[r2SCAN meta-GGA] monoclinic C2Hf4O [C2/m]: bulk modulus B = 193 GPa
[r2SCAN+rVV10] Cs4Mg3F10 [I4/mmm], (001) surface: surface formation energy = 0.19 J m-2
[r2SCAN meta-GGA] trigonal actinium titanium oxide Ac2Ti3O9 [P-3m1]: crystal density = 6.82 g/cm^3, atomisation energy per atom = 6.87 eV per atom
[r2SCAN+U] monoclinic rubidium lead bismuth fluoride RbPbBiF6 [Cm]: volume per atom = 17.6 Å3/atom
[r2SCAN meta-GGA] orthorhombic CuKRbSe4V [F222]: volume per atom = 28.8 Å3/atom
[r2SCAN meta-GGA] cubic NaO3Sb [Fd-3m]: crystal density = 4.74 g/cm^3, atomisation energy per atom = 4.18 eV per atom; vs measured: NaO3Sb (brizziite, R-3): density = 4.95 g/cm³ (calculated from X-ray cell)
[HSE06, as a correction to r2SCAN+rVV10] monoclinic AgLiRb2STe(001) surface [P2/m]: HSE06 ionisation potential (IP) = 2.62 eV, depth of the HSE06 conduction band edge below the vacuum level at the most stable surface = 0.11 eV
[r2SCAN meta-GGA] hexagonal indium tantalum sulfide In2Ta3S6(0001) surface [P-62m] (remark: on (0001), next to In and S): r2SCAN activation energy for H2 dissociation from the gas phase = 2.02 eV, r2SCAN transition-state energy for H2 dissociation = 2.02 eV
[r2SCAN meta-GGA] cubic rubidium lithium gadolinium hydride Rb2LiGdH6 [Fm-3m]: volume per atom = 16.9 Å3/atom
[r2SCAN+rVV10] GaHfSe3 [P-3m1]: shear elastic modulus = 23 GPa, modulus of elasticity = 56 GPa
[r2SCAN+rVV10] IrB6O12 [R-3]: bulk modulus B = 30 GPa
[DFT (PBEsol)] orthorhombic scandium nickel silicide ScNi4Si(131) surface [Cmmm], no spin: work function Φ = 4.52 eV
[r2SCAN meta-GGA] orthorhombic Li2MgSeSiTe3 [Pna21]: volume per atom = 29.5 Å3/atom
[r2SCAN meta-GGA] cubic manganese arsenide MnAs(100) surface [Fm-3m]: surface formation energy = 0.56 J m-2
[r2SCAN meta-GGA] Pt3InSn5 [C2/c], (310) surface: surface formation energy = 0.62 J m-2
[r2SCAN meta-GGA] ScMnCo2 [Fm-3m]: formation energy = -0.19 eV per atom
[r2SCAN+D4] rhombohedral Sb9Te [R-3m]: crystal density = 6.51 g/cm^3, energy relative to the most stable decomposition products = 21 meV/atom, total density of states (TDOS) at EF = 0.19 per eV per atom
[r2SCAN, against HSE06's band edges] cubic As7B8Sb [F-43m], interstitial H: donor ionization energy = 1.22 eV, defect acceptor level above the valence band edge = 0.89 eV, min(ET − EV, EC − ET) for the deepest defect level = 0.78 eV, formation energy of H_i⁺ at the VBM = 2.29 eV
[r2SCAN meta-GGA] monoclinic C4Hf4NNb [Cm]: shear elastic modulus = 205 GPa, modulus of elasticity = 488 GPa
[r2SCAN meta-GGA] ferroelectric orthorhombic HfO2(110) surface: surface formation energy = 1.76 J m-2
[r2SCAN, against HSE06's band edges] AgCu2TaTe2S2 [P222], interstitial H: donor ionization energy = 1.23 eV, defect acceptor level above the valence band edge = 0.96 eV, min(ET − EV, EC − ET) for the deepest defect level = 0.96 eV, formation energy of H_i⁺ at the VBM = 1.35 eV
[r2SCAN, against HSE06's band edges] triclinic Na3OSb [P1], interstitial H: donor ionization energy = 1.07 eV, defect acceptor level above the valence band edge = 0.66 eV, min(ET − EV, EC − ET) for the deepest defect level = 0.66 eV, formation energy of H_i⁺ at the VBM = 0.53 eV
[r2SCAN+rVV10] monoclinic Cs2GeSe3 [C2/m]: shear elastic modulus = 7 GPa, modulus of elasticity = 17 GPa
[r2SCAN meta-GGA] orthorhombic ruthenium rhodium phosphide RuRh3P3 [Pnma]: bulk modulus B = 213 GPa